Pd7PbP2 (space group I4/mmm) by AM05 (remark: doubtful) → density of states within about 0.2 eV of the Fermi level 0.428 states/eV per atom
MoCoNi2Si5 (space group Imm2, orthorhombic), -2% (100) biaxial strain by r2SCAN meta-GGA → density of states within about 0.2 eV of the Fermi level 0.481 states/eV per atom, energy relative to the unstrained cell 12.42 meV/atom, mean in-plane stress, positive in tension -7.494 GPa